Computed values

Crystal & Space group & Case & Functional & Remark & Result \\
\hline
Si & Fd-3m & Pb on Si's site at the perfect screw dislocation, Burgers vector 1/2⟨110⟩, line along ⟨110⟩, core structure: glide set, reconstructed with a double period, one defect per 15.4 Å of line & dielectric-dependent r2SCAN hybrid on r2SCAN geometries & the same calculation in r2SCAN missed its lab check & segregation energy to the dislocation for charge state 0, sign chosen so that positive means attraction 0.41 eV \\
SiC & P63mc & N on Si's site at the Si core of the Frank partial of vacancy type, 4H polytype, Burgers vector 1/4[0001], line along ⟨11-20⟩, fault plane (0001), lowest core structure found, one defect per 12.3 Å of line & r2SCAN & this method missed its lab check in Si; the core shifts or is rebuilt, so it depends on the defects' spacing & dislocation binding energy for a Fermi level 0.57 eV above the valence band maximum, positive if attractive 5.71 eV; dislocation binding energy for a Fermi level 1.74 eV above the valence band maximum, positive if attractive 5.81 eV \\
cubic gallium arsenide (GaAs) & F$\bar{4}$3m & Ga_As at the Ga core of the perfect 60° dislocation, Burgers vector 1/2⟨110⟩, line along ⟨110⟩, glide plane (111), core structure: glide set, with a 5/7 ring and a single period, one defect per 16.0 Å of line & r2SCAN & this method missed its lab check in Si; includes the potential of a charged line, which depends on the cell & dislocation binding energy for a Fermi level 0.16 eV above the valence band maximum, positive if attractive 1.12 eV; dislocation binding energy for a Fermi level 0.72 eV above the valence band maximum, positive if attractive 1.14 eV \\